Calculated properties

Cu (Fm3̄m), C atoms dispersed at random in the lattice interstices, defect-to-lattice-site ratio 12.0:100 by r²SCAN on PBEsol geometries -> estimated relative weight of Cu states in the Fermi-level PDOS 90 %, estimated relative weight of C states in the Fermi-level PDOS 10 %
Co (P6₃/mmc), N atoms dispersed at random in the lattice interstices, 3.1 per 100 host sites, ferromagnetic initial configuration by DFT (PBEsol) -> estimated relative weight of Co states in the Fermi-level PDOS 100 %, estimated relative weight of N states in the Fermi-level PDOS 0.0 %
amorphous phase of W₆₅P₃₅, melt-quench model by r²SCAN on PBEsol geometries (remark: a learned potential made the glass) -> approximate tungsten share of the summed partial densities of states at the Fermi energy 95 %, approximate phosphorus share of the summed partial densities of states at the Fermi energy 5 %
ScSi (Cmcm), Si lattice sites left vacant at random, concentration 12% on the silicon sublattice, 6.2 per 100 sites overall by r²SCAN on PBEsol geometries (remark: run without spin, though such a defect may be magnetic) -> estimated relative weight of Sc states in the Fermi-level PDOS 90 %, estimated relative weight of Si states in the Fermi-level PDOS 10 %
WSi2 (I4/mmm), randomly placed P atoms on Si sites, 12.2 per 100 lattice sites, or 18% of the Si sites by r²SCAN on PBEsol geometries -> estimated relative weight of W states in the Fermi-level PDOS 68 %, estimated relative weight of Si states in the Fermi-level PDOS 23 %, estimated relative weight of P states in the Fermi-level PDOS 9 %
RhSi (Pnma), Si randomly substituted for Rh, concentration 6% on the rhodium sublattice, 3.0 per 100 sites overall by r²SCAN on PBEsol geometries (remark: a cell changed shape, which a film might not allow) -> estimated relative weight of Si states in the Fermi-level PDOS 15 %, estimated relative weight of Rh states in the Fermi-level PDOS 85 %
amorphous phase of W₃₆Si₅₄N₁₀, melt-quench model by r²SCAN on PBEsol geometries (remark: a learned potential made the glass) -> approximate tungsten share of the summed partial densities of states at the Fermi energy 84 %, approximate silicon share of the summed partial densities of states at the Fermi energy 14 %, approximate nitrogen share of the summed partial densities of states at the Fermi energy 3 %
Re₂Al (I4/mmm), Re randomly substituted for Al, concentration 19% on the aluminum sublattice, 6.2 per 100 sites overall by r²SCAN on PBEsol geometries -> estimated relative weight of Al states in the Fermi-level PDOS 1 %, estimated relative weight of Re states in the Fermi-level PDOS 99 %
Pd₂Si (P6̄2m), Pd randomly substituted for Si, concentration 10% on the silicon sublattice, 3.2 per 100 sites overall by r²SCAN on PBEsol geometries (remark: many defects may have changed form on relaxing) -> estimated relative weight of Si states in the Fermi-level PDOS 11 %, estimated relative weight of Pd states in the Fermi-level PDOS 89 %
YAl (Cmcm), randomly placed Y atoms on Al sites, 6.2 per 100 lattice sites, or 12% of the Al sites by r²SCAN on PBEsol geometries (remark: even the perfect host changes shape in PBEsol, so it may not keep this structure; a cell changed shape, which a film might not allow) -> estimated relative weight of Y states in the Fermi-level PDOS 95 %, estimated relative weight of Al states in the Fermi-level PDOS 5 %
RhAl (Pm3̄m), Cl randomly substituted for Rh, concentration 6% on the rhodium sublattice, 2.8 per 100 sites overall by r²SCAN on PBEsol geometries (remark: many defects may have changed form on relaxing) -> estimated relative weight of Rh states in the Fermi-level PDOS 93 %, estimated relative weight of Al states in the Fermi-level PDOS 5 %, estimated relative weight of Cl states in the Fermi-level PDOS 2 %
Al3Sc (Pm-3m), randomly placed interstitial H atoms, 2.9 per 100 lattice sites, begun on the site that a learned potential chose by r²SCAN on PBEsol geometries (remark: the interstitials may not be on their most stable site) -> estimated relative weight of Sc states in the Fermi-level PDOS 70 %, estimated relative weight of Al states in the Fermi-level PDOS 30 %, estimated relative weight of H states in the Fermi-level PDOS 0.0 %
Ru₂Al₃ (I4/mmm), O atoms dispersed at random in the lattice interstices, defect-to-lattice-site ratio 3.0:100 by r²SCAN on PBEsol geometries -> estimated relative weight of Al states in the Fermi-level PDOS 8 %, estimated relative weight of Ru states in the Fermi-level PDOS 90 %, estimated relative weight of O states in the Fermi-level PDOS 1 %
Ti (P63/mmc), randomly placed P atoms on Ti sites, 3.1 per 100 lattice sites by r²SCAN on PBEsol geometries -> estimated relative weight of Ti states in the Fermi-level PDOS 100 %, estimated relative weight of P states in the Fermi-level PDOS 0.0 %
amorphous phase of Cu₅₀Si₅₀, melt-quench model by r²SCAN on PBEsol geometries (remark: a learned potential made the glass) -> approximate copper share of the summed partial densities of states at the Fermi energy 63 %, approximate silicon share of the summed partial densities of states at the Fermi energy 37 %
amorphous phase of Rh₂₀Al₈₀, melt-quench model by r²SCAN on PBEsol geometries (remark: a learned potential made the glass) -> approximate rhodium share of the summed partial densities of states at the Fermi energy 59 %, approximate aluminum share of the summed partial densities of states at the Fermi energy 41 %
ZrN (Fm-3m), randomly placed Si atoms on Zr sites, 12.0 per 100 lattice sites, or 24% of the Zr sites by r²SCAN on PBEsol geometries (remark: the lattice partly rebuilt itself on relaxing) -> estimated relative weight of Zr states in the Fermi-level PDOS 81 %, estimated relative weight of N states in the Fermi-level PDOS 15 %, estimated relative weight of Si states in the Fermi-level PDOS 4 %
IrAl (Pm-3m), randomly placed Al atoms on Ir sites, 2.8 per 100 lattice sites, or 6% of the Ir sites by r²SCAN on PBEsol geometries -> estimated relative weight of Ir states in the Fermi-level PDOS 98 %, estimated relative weight of Al states in the Fermi-level PDOS 2 %
amorphous phase of Ru₈₀Si₂₀, melt-quench model by r²SCAN on PBEsol geometries (remark: a learned potential made the glass) -> approximate ruthenium share of the summed partial densities of states at the Fermi energy 99 %, approximate silicon share of the summed partial densities of states at the Fermi energy 1 %
ZrSi₂ (Cmcm), Zr lattice sites left vacant at random, concentration 35% on the zirconium sublattice, 11.8 per 100 sites overall by r²SCAN on PBEsol geometries (remark: many defects may have changed form on relaxing; a cell changed shape, which a film might not allow) -> estimated relative weight of Zr states in the Fermi-level PDOS 52 %, estimated relative weight of Si states in the Fermi-level PDOS 48 %
Ir (Fm-3m), randomly placed Si atoms on Ir sites, 2.9 per 100 lattice sites by r²SCAN on PBEsol geometries -> estimated relative weight of Ir states in the Fermi-level PDOS 100 %, estimated relative weight of Si states in the Fermi-level PDOS 0.0 %
RuSi (Pm3̄m), Si lattice sites left vacant at random, concentration 12% on the silicon sublattice, 6.1 per 100 sites overall by r²SCAN on PBEsol geometries -> estimated relative weight of Si states in the Fermi-level PDOS 3 %, estimated relative weight of Ru states in the Fermi-level PDOS 97 %
Al (Fm3̄m), N atoms dispersed at random in the lattice interstices, defect-to-lattice-site ratio 2.9:100 by r²SCAN on PBEsol geometries -> estimated relative weight of Al states in the Fermi-level PDOS 96 %, estimated relative weight of N states in the Fermi-level PDOS 4 %
TaN (P6̄m2), Al randomly substituted for Ta, concentration 12% on the tantalum sublattice, 5.9 per 100 sites overall by r²SCAN on PBEsol geometries -> estimated relative weight of Ta states in the Fermi-level PDOS 87 %, estimated relative weight of N states in the Fermi-level PDOS 12 %, estimated relative weight of Al states in the Fermi-level PDOS 2 %
amorphous phase of PdSi, melt-quench model by r²SCAN on PBEsol geometries (remark: a learned potential made the glass) -> approximate palladium share of the summed partial densities of states at the Fermi energy 74 %, approximate silicon share of the summed partial densities of states at the Fermi energy 26 %
Ni₂Si (Pnma), disorder due to antisite defects, degree of long-range order η = 0.51, 1 for perfect order, 0 for a random alloy by r²SCAN on PBEsol geometries (remark: the lattice partly rebuilt itself on relaxing; a cell changed shape, which a film might not allow) -> estimated relative weight of Si states in the Fermi-level PDOS 6 %, estimated relative weight of Ni states in the Fermi-level PDOS 94 %
W₂N (I4₁/amd), O randomly substituted for N, concentration 9% on the nitrogen sublattice, 3.1 per 100 sites overall by r²SCAN on PBEsol geometries -> estimated relative weight of W states in the Fermi-level PDOS 94 %, estimated relative weight of N states in the Fermi-level PDOS 6 %, estimated relative weight of O states in the Fermi-level PDOS 1 %
NiSi (Pnma), H atoms dispersed at random in the lattice interstices, defect-to-lattice-site ratio 12.0:100 by r²SCAN on PBEsol geometries -> estimated relative weight of Ni states in the Fermi-level PDOS 80 %, estimated relative weight of Si states in the Fermi-level PDOS 20 %, estimated relative weight of H states in the Fermi-level PDOS 0.0 %
amorphous phase of Ru₈₀B₂₀, melt-quench model by r²SCAN on PBEsol geometries (remark: a learned potential made the glass) -> approximate ruthenium share of the summed partial densities of states at the Fermi energy 99 %, approximate boron share of the summed partial densities of states at the Fermi energy 1 %
ZrSi (Cmcm), Zr randomly substituted for Si, concentration 12% on the silicon sublattice, 6.2 per 100 sites overall by r²SCAN on PBEsol geometries -> estimated relative weight of Zr states in the Fermi-level PDOS 93 %, estimated relative weight of Si states in the Fermi-level PDOS 7 %
TiSi₂ (Fddd), N atoms dispersed at random in the lattice interstices, defect-to-lattice-site ratio 6.2:100 by r²SCAN on PBEsol geometries -> estimated relative weight of Ti states in the Fermi-level PDOS 79 %, estimated relative weight of Si states in the Fermi-level PDOS 18 %, estimated relative weight of N states in the Fermi-level PDOS 3 %
amorphous Rh80B20, melt-quenched by r²SCAN on PBEsol geometries (remark: a learned potential made the glass) -> approximate rhodium share of the summed partial densities of states at the Fermi energy 100 %, approximate boron share of the summed partial densities of states at the Fermi energy 0.0 %